DFT results

trigonal Ga2Al2P3Sb (space group P3m1, #156), Ge-on-Al substitution (Ge_Al) (next to 3 P and 1 Sb), 12.5% Ge / hybrid DFT (HSE06) (remark: doubtful) / net μ_spin per cell: 0.500 μ_B / largest single-site spin moment (m_max): 0.079 μ_B
cubic Ba2RuInO6 (space group Fm-3m, #225), N-on-O substitution (N_O), 1 in 18 / DFT-PBEsol (remark: not the ground state; doubtful: the moment doesn't fit the electron count, so bands are partly filled on this k-mesh) / net μ_spin per cell: 5.877 μ_B / largest single-site spin moment (m_max): 1.566 μ_B
CsCd4P3 (space group P4/mmm), Sn substituting for P (4-fold site), 1 in 12 / DFT-PBEsol (remark: doubtful) / net μ_spin per cell: 0.333 μ_B / largest single-site spin moment (m_max): 0.063 μ_B
monoclinic CdZn2O3 (space group Pm, #6), neutral vacancy on the Cd sublattice (V_Cd) (site 1 of 2), 24-atom cell / DFT (r2SCAN) / net μ_spin per cell: 1.999 μ_B / largest single-site spin moment (m_max): 0.446 μ_B
hexagonal CaPdO3 (space group P6322, #182), neutral vacancy on the Pd sublattice (V_Pd), 30-atom cell / mBJ / net μ_spin per cell: 4 μ_B / largest single-site spin moment (m_max): 0.615 μ_B
triclinic LuAlNb2O8 (space group P1, #1), Ti-on-Nb substitution (Ti_Nb) (6-fold site), 1 in 6 / N12 / net μ_spin per cell: 1.002 μ_B / largest single-site spin moment (m_max): 0.710 μ_B
monoclinic VPt4S3Se7 (space group Cm, #8), Bi-on-Pt substitution (Bi_Pt) (site 4 of 4), 25% Bi / HSE06+D3(BJ) / net μ_spin per cell: 1.509 μ_B / largest single-site spin moment (m_max): 1.880 μ_B
Ag3NO3Se (space group R3c), Br substituting for Se, 1 in 4 / LAK / net μ_spin per cell: 1 μ_B / largest single-site spin moment (m_max): 0.204 μ_B
B20 CoSi (space group P213), Fe substituting for Si, 1 in 16 / SOGGA (remark: doubtful: the moment doesn't fit the electron count, so bands are partly filled on this k-mesh) / net μ_spin per cell: 4.671 μ_B / largest single-site spin moment (m_max): 2.779 μ_B
tetragonal calcium tungstate (CaWO4) (space group I41/amd, #141), F-on-O substitution (F_O), 1 in 24 / EV93 / net μ_spin per cell: 1.001 μ_B
orthorhombic Sc3GaO6 (space group Cmc21, #36), neutral vacancy on the Ga sublattice (V_Ga), 40-atom cell / DFT (LDA) / net μ_spin per cell: 3 μ_B / largest single-site spin moment (m_max): 0.720 μ_B
Sc2S3 (space group R-3), neutral Sc interstitial, 30-atom cell / hybrid DFT (HSE06) (remark: doubtful) / net μ_spin per cell: 0.500 μ_B / largest single-site spin moment (m_max): 0.259 μ_B
monoclinic HgZn7Se8 (space group Pm, #6), P-on-Se substitution (P_Se) (site 3 of 8), 1 in 16 / DFT-PBEsol (remark: doubtful) / net μ_spin per cell: 0.393 μ_B / largest single-site spin moment (m_max): 0.074 μ_B
HgIn2Se2Te2 (space group C2), Pb substituting for In (site 1 of 2), 1 in 10 / DFT (r2SCAN) (remark: doubtful: the moment doesn't fit the electron count, so bands are partly filled on this k-mesh) / net μ_spin per cell: 0.500 μ_B / largest single-site spin moment (m_max): 0.078 μ_B
CdZn6O7 (space group Imm2), Cu substituting for Zn (site 3 of 3), 1 in 12 / r2SCAN+D4 / net μ_spin per cell: 1 μ_B / largest single-site spin moment (m_max): 0.657 μ_B
Y4HfZrO10 (space group P-1), N substituting for O (site 4 of 5), 1 in 20 / r2SCAN+D3(BJ)-ATM / net μ_spin per cell: 1 μ_B / largest single-site spin moment (m_max): 0.715 μ_B